Calculated properties

formula & space group & system & theory & result \\
\hline
(010)-oriented HfSi$_2$Ti surface & Pmc2$_1$ & 10.3 Å slab & optB88-vdW & near-Fermi-level density of states (DOS, window half-width ≈ 0.2 eV) 0.710 states/eV per atom \\
(110)-oriented AlN$_2$Sc surface & P4/mmm & 15.0 Å slab & r²SCAN & mean NN distance 2.097 Å; slab thickness between the outermost nuclei 13.02 Å; minimum nearest-neighbour distance 1.973 Å \\